AgCuTlCsBr₃Cl (P1) / r2SCAN / mean nearest-neighbour (NN) distance of silver for a coordination number of 2: 2.531 Å
Zn₂AgCuRb₂Se₄ (C2/m) / HSE06 / mean nearest-neighbour (NN) distance of silver for a coordination number of 2: 2.494 Å / mean nearest-neighbour (NN) distance of copper for a coordination number of 2: 2.278 Å
AgCu₅O₂ (Cm) / r2SCAN / mean nearest-neighbour (NN) distance of silver for a coordination number of 2: 2.629 Å / mean nearest-neighbour (NN) distance of copper for a coordination number of 2: 2.041 Å
AuAg₃Li₄S₄ (C2/m) / r2SCAN / mean nearest-neighbour (NN) distance of silver for a coordination number of 2: 2.402 Å / mean nearest-neighbour (NN) distance of gold for a coordination number of 2: 2.335 Å
Bi₂AgCuO₄ (C2/m) / HSE06 / mean nearest-neighbour (NN) distance of silver for a coordination number of 2: 2.062 Å
Ga₃AgLi₂O₆ (C2/m) / PBEsol / mean nearest-neighbour (NN) distance of silver for a coordination number of 2: 1.965 Å / mean nearest-neighbour (NN) distance of lithium for a coordination number of 2: 1.851 Å
AuAg₅Fr₂S₄ (C2/m) / PBEsol / mean nearest-neighbour (NN) distance of silver for a coordination number of 2: 2.364 Å / mean nearest-neighbour (NN) distance of gold for a coordination number of 2: 2.322 Å
SrAgO2 (C2/m) / r2SCAN / mean nearest-neighbour (NN) distance of silver for a coordination number of 2: 2.071 Å
AgKCsSb (P2₁/m) / r2SCAN / mean nearest-neighbour (NN) distance of silver for a coordination number of 2: 2.697 Å